First-principles data

With r2SCAN+rVV10, we obtain for the (11-20) surface of CoNiSn4 (space group R-3m) (4.3 Å film) a DOS within ~0.2 eV of EF of 0.624 states/eV per atom.

Calculations on the (100) surface plane of HfCoSi (space group No. 129) (7.4 Å film) with LDA yield a DOS within ~0.2 eV of EF of 0.724 states/eV per atom.

With r2SCAN+rVV10, we obtain for an ultrathin sheet of cobalt phosphorus trisulfide (space group No. 12) (1 layer) a DOS within ~0.2 eV of EF of 0.464 states/eV per atom.

Calculations on the (001) surface plane of Au8AgIn2 (space group No. 71) (5.9 Å film) with WC (remark: doubtful) yield a DOS within ~0.2 eV of EF of 0.238 states/eV per atom.

Calculations on the (100) surface plane of Y3Sc7 (space group No. 12) (8.3 Å film) with LDA yield a DOS within ~0.2 eV of EF of 2.188 states/eV per atom.

Calculations on the (100) surface of FeRh2Pt (space group I-4m2) (7.6 Å film) with vdW-DF2 yield a DOS within ~0.2 eV of EF of 1.399 states/eV per atom, a spin polarisation in the vicinity of the Fermi level of -7.04 % and a largest single-site spin moment (m_max) of 3.015 μB.

Calculations on the (10-11) surface plane of V7Co6 (space group No. 166) (11.9 Å film) with r2SCAN yield a DOS within ~0.2 eV of EF of 1.328 states/eV per atom.

Calculations on the (101) surface of Mo2Ni (space group I4/mcm) (9.2 Å film) with r2SCAN yield a DOS within ~0.2 eV of EF of 1.140 states/eV per atom.

With HSE06, we obtain for the (10-10) surface of Zr2V3Ru (space group P63/mmc) (13.6 Å film) a DOS within ~0.2 eV of EF of 0.540 states/eV per atom.

Calculations on a (110)-oriented slab of CaLaS2 (about 12 Å thick ({100} on the underlying cubic axes), with Pb for the outermost Ca) with PBEsol yield a DOS within ~0.2 eV of EF of 0.461 states/eV per atom.

With MS0, we obtain for the (10-10) surface plane of TaW4Mo (space group No. 164) (11.7 Å film) a DOS within ~0.2 eV of EF of 0.648 states/eV per atom.

With r2SCAN, we obtain for Pd2CuIn (space group No. 139) a DOS within ~0.2 eV of EF of 0.237 states/eV per atom and a mean magnitude of the group velocity on the Fermi surface of 10.69 10⁵ m/s.

With HSE06, we obtain for the (100) surface plane of LaBi3 (space group No. 139) (4.7 Å film) a DOS within ~0.2 eV of EF of 0.523 states/eV per atom.

With LDA, we obtain for the (110) surface plane of Ta4NbW (space group No. 123) (4.6 Å film) (remark: doubtful) a DOS within ~0.2 eV of EF of 1.285 states/eV per atom.

With r2SCAN, we obtain for the (100) surface plane of SrPt2ZnGe (space group No. 119) (8.7 Å film) (remark: doubtful) a DOS within ~0.2 eV of EF of 0.414 states/eV per atom.

Calculations on the (010) surface plane of AuAsTe (space group No. 8) (10.0 Å film) with HSE06 yield a DOS within ~0.2 eV of EF of 0.281 states/eV per atom.